| formula | system | functional | remark | C 1s binding energy (referenced to the vacuum level of the adsorbate-free surface, calibrated to one measured line) [eV] |
|---|---|---|---|---|
| hydroxylated α-cristobalite SiO2(101) (single silanols, 4.9 OH/nm²) | C atom (in C3H7O2Si; bonded to 3 H and Si; one of 2 alike) of the adsorbed product of the step O-SiMe2(NMe2)* + HCOOH → O-SiMe2(O2CH)* + HNMe2 (earlier: SiMe2(NMe2)2 binds at O-H and loses NMe2 as HNMe2), at a coverage of 0.61/nm² | r2SCAN ΔSCF on r2SCAN+rVV10 geometries | its lab check passed, but had no case like this; the product may have lower forms | 290.08 |